Formula	System	Theory	Remark	Result
hydroxylated m-HfO2(-111) with terminal and bridging OH coverages of 2.3 and 2.3 nm⁻²	C atom (bonded to 2 C and 2 Co) of intact adsorbed dicobalt hexacarbonyl tert-butylacetylene, coverage 0.76 per nm²	r²SCAN on r²SCAN+rVV10 geometries	-	Bader atomic charge q(C) in the electronic ground state -0.17 e
AlN(0001) with 3/4 ML of F (1 ML = one per top-layer Al atom)	surface F atom (bonded to Al, and to Zr of the adsorbate; 0.1 Å below the adsorbate-free surface's top heavy atom; one of 2 alike) beside intact adsorbed ZrCl4, coverage 1.00 per nm²	r²SCAN on r²SCAN+rVV10 geometries	the slab has an unscreened polarization field; a bond of the surface opens	Bader atomic charge q(F) in the electronic ground state -0.84 e; final-state Bader charge of F, including the core-hole charge -0.06 e; full span of initial-state F 1s XPS shifts within the set of like atoms (highest − lowest) 0.06 eV
amorphous In-Zn-O with In:Zn = 5:1	O atom (bonded to 2 In and 2 Zn; 2.48 Å from the defect) at interstitial H (charge -1; as H on metal; nearest metals In at 1.8 Å, Zn at 1.9 Å, In at 2.8 Å, Zn at 2.9 Å and In at 2.9 Å)	HSE06 on r²SCAN geometries	such values missed their lab check; a learned potential made the glass; usually not the lowest form at this charge	oxygen-17 quadrupolar coupling C_Q 2.67 MHz
reaction 4 Pt(s) + B2H6(g) → 2 Pt2B(s) + 3 H2(g)	-	r²SCAN+rVV10//rev-vdW-DF2	not checked against measurements	electronic energy of reaction -1.05 eV; reaction free energy at 200 °C with each gas at 1 bar -2.54 eV; reaction free energy at 300 °C with each gas at 1 bar -2.77 eV; reaction free energy at 400 °C with each gas at 1 bar -3.01 eV